First-principles data

r2SCAN+rVV10 run on ordered SnSe0.5S0.5 (space group P21/m, monoclinic) finished: calculated density = 5.58 g/cc, energy relative to competing phases = 4 meV atom⁻¹, E_coh = 3.67 eV per atom
DFT-PBE run on half-Heusler TiNiSb finished: calculated density = 7.19 g/cc, energy relative to competing phases = -36 meV atom⁻¹, E_coh = 4.74 eV per atom, DOS(E_F) = 1.11 per eV per atom
r2SCAN+rVV10 run on CsHgSbSe3 (space group P21/c) finished: calculated density = 5.87 g/cc, energy relative to competing phases = -9 meV atom⁻¹, E_coh = 2.73 eV per atom
DFT-r2SCAN run on La3SnSe3 (space group C2, monoclinic) finished: calculated density = 6.42 g/cc, energy relative to competing phases = 21 meV atom⁻¹, E_coh = 5.17 eV per atom